| crystal | symmetry | system | theory | remark | result |
|---|---|---|---|---|---|
| Ru(cyclo[CH2CHCHCHCHCH])(PhEt) adsorbed on Ru(10-11) | - | PhEt: ethylbenzene | rev-vdW-DF2 | this method missed its lab check; an adsorbate's ring lies on the surface, and has nearly left its metal | E$_{form}$ (ref. Ru(s), CH$_{4}$(g), H$_{2}$(g)) 9.90 eV |
| Si(100)-(2×1) surface with all dimers doubly occupied by F (one per dimer atom) | - | one impact of a neutral 25 eV Xe atom, along the normal, straight-in line passing 1.31 Å from Si (z = −2.5 Å) and 0.63 Å from Si (z = −3.9 Å), z from the top, slab at 0 K | RPBE on r2SCAN geometries | not checked against measurements; a longer run might end differently; one trajectory, not a mean | lasting energy change of the relaxed slab holding the Xe and whatever left it, at rest, relative to the untouched slab and the free projectile 10.35 eV |
| monoclinic ZrO$_{2}$ | - | complex of nitrogen on the oxygen site and aluminum on the zirconium site, charge -1, spin 1/2, on the O site with 3 Zr at a mean 2.09 Å, about C1 symmetry, nucleus: O with 3 Zr at 2.05 to 2.16 Å, 2.82 Å from the atom with the most spin | HSE | this charge is never the stable one | ¹⁷O principal hyperfine coupling constant (smallest in magnitude) -5.59 MHz; intermediate-magnitude principal value of the ¹⁷O hyperfine tensor -5.84 MHz; principal component of A(¹⁷O) with the largest absolute value -20.7 MHz; core-polarization contribution to the ¹⁷O isotropic hyperfine coupling constant 3.98 MHz |
| H_i in a-In-Mg-O (In:Mg = 5:1) | - | 145-atom supercell, sample 1, E$_{F}$ at the CBM, referenced to ½H$_{2}$ | r²SCAN | a learned potential made the glass; not checked against measurements; the trap may ionise in a larger cell | minimum formation energy across sites in the -1 charge state (O–H configuration with two electrons trapped nearby) 0.61 eV |
| clean GaN(10$\bar{1}$0) | - | ordered monolayer of the phosphonic acid C8H19O3P (R-PO(OH)2 → RPO3H* + H*, R = octyl, H* on a surface anion), Γ = 4.06 molecules nm⁻², 2/cell | rev-vdW-DF2 | this kind of calculation missed its lab check; such tilts were far too large; protons moved, so the layer isn't quite the equation's product | mean chain tilt from the substrate normal 43 ° |
| Cu(CH3C(O)CHC(CH2)O)(P(CH3)3) adsorbed on Al/Cu-terminated η2-CuAl(001) (axes b < c < a) | - | - | rev-vdW-DF2 | this method missed its lab check; a bond is so stretched that an adsorbate may be little more than its pieces | E$_{form}$ (ref. Cu(s), CH$_{4}$(g), H$_{2}$O(g), PH$_{3}$(g), H$_{2}$(g)) 3.25 eV |
| γ-InSe (R3m) with Br on 3.12% of the Se sites (5.3×10²⁰ cm⁻³) | - | bulk layered crystal, periodic array of neutral dopants, site beside 3 In (in its layer's upper half, along z), at the undoped r2SCAN+rVV10 lattice, site symmetry 3m, no spin-orbit coupling | r2SCAN on r2SCAN+rVV10 geometries | not checked against measurements | calculated host bandgap before doping 0.809 eV |
| superlattice of alternating (001) layers of perovskite BaTiO$_{3}$ and BaSnO$_{3}$ | - | 1 and 1 cation planes in turn, stress-free, space group Amm2, pseudocubic axes a ≤ b | r2SCAN+rVV10 | not checked against measurements | mean Ti polar displacement along the a axis 0.140 angstrom; mean polar displacement Δ_Ti along b 0.140 angstrom; polar displacement parallel to c averaged over titanium sites 0.000 angstrom; ionic contribution to the polarization based on formal charges 14.5 μC cm⁻² |
| ferroelectric orthorhombic (Pca2_1) Hf$_{0.5}$Zr$_{0.5}$O$_{2}$(001) sandwiched between CoAl(110) electrodes under short-circuit conditions | - | t$_{FE}$ = 8 cation layers, ordered alloy, CoAl (CsCl type) strained to match the FE, single domain, abrupt electrode/FE interfaces, P = 0 for cubic fluorite | PBEsol on r2SCAN+rVV10 geometries | the same calculation in r2SCAN+rVV10 missed its lab check; the electrode is strained by up to 6.9%; sensitive to spin; includes any change in the interface's bonding | ΔΦ$_{B}$ for electrons (P away from electrode − P toward electrode) -1.07 eV |
| a-La$_{2}$Si$_{2}$O$_{7}$ | - | one He atom, at one cell's bottleneck, in a ring of 2 La, 2 Si and 4 O atoms, centred 1.91 Å from the nearest atom of the undisturbed glass, closest contact He to O 2.24 Å | r2SCAN+rVV10 | a learned potential made the glass | hop distance over the barrier 3.7 angstrom; max. net displacement of a matrix atom in the diffusion jump 0.9 angstrom; barrier height of that single hop above the higher of its two minima, at coarser numerical settings 0.29 eV; saddle-point energy of that single hop relative to its lower-energy endpoint (lower-precision settings) 0.83 eV |
| 4H-SiC | - | complex of a silicon-on-carbon antisite and magnesium on the silicon site, carbon and silicon sites both quasi-cubic, net magnetic moments of 2 and 1 μB for charge states +2 and +1 respectively, charge state +1 in a metastable configuration | HSE | one charge is never the lowest (negative U); it has rearranged away from the named sites; such values missed their lab check | full width at half maximum of the emission band at 0 K for electron capture at charge +2 0.34 eV; emission linewidth at 0 K for hole capture by the +1 charge state 0.37 eV |
| gaseous HfCl4(OMe2) | - | name: tetrachloro(dimethyl ether)hafnium | G0W0@ωB97X-D3(BJ)//ωB97X-D3(BJ) | not checked against measurements | electron binding energy of occupied level 13, numbered downward from the highest with degenerate levels taken together 15.5 eV; electron binding energy of occupied level 14, numbered downward from the highest with degenerate levels taken together 17.7 eV; electron binding energy of occupied level 15, numbered downward from the highest with degenerate levels taken together 17.9 eV; electron binding energy of occupied level 16, numbered downward from the highest with degenerate levels taken together 22.8 eV; electron binding energy of occupied level 17, numbered downward from the highest with degenerate levels taken together 24.2 eV; electron binding energy of occupied level 18, numbered downward from the highest with degenerate levels taken together 24.6 eV |
| C | Fd-3m | Al on C's site next to S on C's site, charge 0, spin 1/2, about Cs symmetry, nucleus: C with 3 C at 1.48 to 1.55 Å and 1 S at 1.71 Å, 1.71 Å from the atom with the most spin, mean of 2 alike | r2SCAN on HSE06 geometries | - | integrated spin magnetization in the atom's Voronoi volume 0.175 electrons |
| added Mo atom in a-La$_{2}$Si$_{2}$O$_{7}$ | - | charge +3, Fermi level at the gap centre, ⟨lowest-energy site⟩ averaged over the simulation cells | r2SCAN+rVV10 on r2SCAN geometries | not checked against measurements; a learned potential made the glass | solution energy referenced to bulk Mo 0.42 eV; solution energy (atomic Mo reference) -5.57 eV |
| Si$_{2}$Cl$_{6}$* dissociation to SiCl$_{2}$SiCl$_{3}$* + Cl* on the Ni/Si termination of NiSi(111), Cl-precovered at 5.2 nm⁻² | - | slab area 1.16 × 10⁻¹⁴ cm² per cell | RPBE//rev-vdW-DF2 | the barrier may be too high, as the path starts above the reactants' lowest state; the layer rearranges into a higher form than its reference, and a lower one may exist; the search may have missed a lower arrangement of the layer; the reactant is unbound in this method, so this means little | reaction barrier measured from the adsorbed reactant 2.58 eV |
| zinc-blende GaAs | F-43m | Ti on Ga's site, charge 0, spin 1/2, about D2d symmetry, nucleus: Ga with 4 As at 2.45 to 2.46 Å, 4.01 Å from the atom with the most spin, mean of 4 alike | HSE | the isotropic part lacks core polarization | A$_{iso}$(⁶⁹Ga) 0.87 MHz; b(⁶⁹Ga) (axial hf term, A∥ = a + 2b) -0.65 MHz |
| zinc-blende ZnS | F-43m | P on S's site, charge 0, D2d but nearly Td symmetry | r²SCAN | the cell may be too small; may depend on the cell's size and k-points | average distance between the defect P atom and 4 neighboring Zn atoms 2.318 angstrom; net spin magnetic moment 1 μB |
| wurtzite ZnO with Li on 8.33% of the cation sites and Al on 8.33% of the cation sites | - | stress-free, one quasi-random Zn40Li4Al4O48 cell, uniform polarization reversal through the layered hexagonal structure | HSE06 on r2SCAN+rVV10 geometries | not checked against measurements | ΔE$_{sw}$ (switching barrier) 86.9 meV per formula unit |
| the aqueous cleavage of the Si-Ge bond of Si(GeH3)(OH)2-GeH3 (a cluster model of SiGe) by water | - | 2 further explicit waters, in pure water, an alternative to the lowest path found, direct path with no adduct | ωB97M-V/SMD//B3LYP-D4 | this method missed its lab check; ωB97M-V's barriers for Ge and SiGe are far above those from measured etch rates | Gibbs free energy barrier at 25 °C (largest rise from the reactants or any preceding minimum) 84.3 kJ/mol |
| Cl-decorated regular Si-Si bond near the Si$_{4}$O$_{5}$N$_{2}$/Si(001) interface | - | d$_{int}$ = 1.0 Å (in Si, from interface #1) | HSE | one site in one model; the passivant doesn't stay bonded at the defect; this method missed its lab check | defect level (+1/-1) above E$_{V}$ of silicon 0.61 eV |
| diffusion of the pair of substitutional Mg and a vacancy on Si sites along the (011) twin boundary in C54 TiSi2 | - | cell setting with a < b < c | r²SCAN | not checked against measurements | segregation energy relative to the same defect in bulk TiSi$_{2}$ (negative = favourable) -0.67 eV |
| gaseous isopropylamine (iPrNH2) | - | N atom (bonded to 2 H and C), free molecule | CCSD(T) with a fixed core hole on r2SCAN+rVV10 geometries | - | N 1s core-level shift with respect to N bound to 3 H atoms in gaseous NH$_{3}$ -0.75 eV |
| subsurface interstitial N under the Rh(100) surface | - | the most weakly bound atom of an adsorbed layer of 5.2 N atoms/nm² (3 per cell), with the others left on the surface, most stable site up to 2.15 Å deep | rev-vdW-DF2 | - | maximum host displacement Δr$_{max}$ due to all N atoms in the cell 0.59 angstrom; energy needed to deform the host lattice to accommodate all N atoms in the cell 1.81 eV |
| substitutional Zn on the Cu site in amorphous Cu$_{50}$Ta$_{50}$ | - | average over sites | PBEsol on r2SCAN geometries | not checked against measurements; a learned potential made the glass; only 2 sites gave a value | substitutional energy with respect to bulk zinc and bulk copper -0.06 eV |
| MgO | No. 225 | mercury on the magnesium site, charge -1, spin 1/2, about Oh symmetry, nucleus: Hg with 6 O at 2.36 Å, part of the defect and with the most spin | r2SCAN on HSE06 geometries | the isotropic part lacks core polarization | isotropic ¹⁹⁹Hg hyperfine coupling a 25541 MHz; anisotropic ¹⁹⁹Hg hyperfine constant b (A∥ = a + 2b) 0.00 MHz |
| amorphous In-Ga-Zn oxide (In:Ga:Zn = 5:1:3) | - | O atom (bonded to 4 In; 3.09 Å from the defect) at an O vacancy holding one H (charge +1; as H on metal; the missing O was bonded to 2 In and 2 Zn; nearest metals In at 1.9 Å, Zn at 2.0 Å, Zn at 2.4 Å, In at 2.6 Å and Ga at 3.5 Å) | LAK on r2SCAN geometries | such values missed their lab check; a learned potential made the glass | ¹⁷O C_Q 1.91 MHz |
| amorphous In-Ga oxide (In:Ga = 1:5) | - | O atom (bonded to 3 Ga; 3.15 Å from the defect) at interstitial H (charge -1; as a hydroxyl; nearest metals Ga at 2.3 Å, Ga at 2.8 Å, Ga at 2.8 Å, Ga at 2.8 Å and Ga at 3.2 Å) | LAK on r2SCAN geometries | such values missed their lab check; a learned potential made the glass; the structure isn't a minimum in HSE06; metals trap two of the electrons, and in HSE06 such forms are almost never as stable as charge +1; the sign means little, as η is near 1 | ¹⁷O C_Q 3.11 MHz |
| TaP | I41md | free-standing 1.14 nm thick (001) film, 8 atomic layers, unlike faces with the top one Ta-terminated, with 9 Cl atoms/nm² adsorbed in an ordered layer on the top face | RPBE on rescaled r2SCAN geometries | this method missed its lab check on elements' work functions | mean work function φ (upper and lower surfaces) 5.11 eV |
| (Sc, F) co-substituted perovskite BaZrO$_{3}$ (1 Sc on Zr sites and 1 F on O sites per 8 formula units) | - | Pm-symmetry configuration, lowest in energy of those found, stress σ = 0, pseudocubic directions with c ≥ b ≥ a | PBEsol on r2SCAN+rVV10 geometries | not checked against measurements; its symmetry isn't settled | average Born effective charge of Sc along the a axis 4.85 e; avg. Sc Born effective charge (BEC, bb component) 4.85 e; average Born effective charge of Sc along the c axis 3.75 e; average Born effective charge of O along the a axis -2.93 e; avg. O Born effective charge (BEC, bb component) -2.94 e; average Born effective charge of O along the c axis -2.81 e |
| gas-phase dissociative electron attachment e⁻ + ZrCl4(NCMe) → ZrCl3(NCMe)⁻ + Cl | - | NCMe: acetonitrile | PBE0-D3(BJ)//ωB97X-D3(BJ) | not checked against measurements | thermochemical threshold E$_{th}$(0 K) 1.64 eV |
| adsorbed SiClI on Sc–Si-terminated ScSi(010) (lattice constants ordered c < a < b) | - | - | optB88-vdW//rev-vdW-DF2 | the same calculation in rev-vdW-DF2 missed its lab check | E$_{f}$ (vs. HCl(g), SiH$_{4}$(g), HI(g), H$_{2}$(g)) -3.33 eV |
| B3-type AlN with cation-site occupancies of 4.17% Ga and 4.17% La | - | stress-free, Al$_{44}$Ga$_{2}$La$_{2}$N$_{48}$ SQS supercell, one configuration | LDA | not checked against measurements | total energy difference with respect to the wurtzite phase 41.5 meV per formula unit |